Calculated properties

compound & system & theory & remark & ground-state Bader charge of C [e] & C Bader charge (core-hole state, incl. hole charge) [e] & change in adsorbate Bader electron population from the ground state to the core-hole state (overestimates electron transfer) & spread of initial-state C 1s binding-energy shifts over like sites (maximum minus minimum) [eV] \\
\hline
dehydrated amorphous SiO$_2$ surface exposing strained silicon atoms and bearing 1.4 free OH groups per square nanometer & C atom (bonded to H, 2 C and Mo; one of 12 alike) of intact adsorbed Mo(C6H6)2, adsorbed at an areal density of 0.69/nm² & r2SCAN on r2SCAN+rVV10 geometries & one small patch, and a learned potential made the glass; the surface is metastable, as it has a lower form & -0.09 & -1.28 & 0.18 & 0.45 \\